Calculated properties

SrCaMn2Bi4 [P4mm], -1.2% uniaxial strain along [100] / GGA-PBEsol (remark: not the ground state) / magnetic moment 0.97 μB/atom
tavorite LiHFePO₅, ferromagnetic (001) sheets with alternating magnetization / GGA-PBE / magnetic moment 0.00 μB/atom
WReS₄ [P6̄m2], cell parameters taken from TaWS₄ / LDA / magnetic moment 0.06 μB/atom
B-phase VO₂, (100) biaxial strain, ε = +2% / r²SCAN / magnetic moment 0.33 μB/atom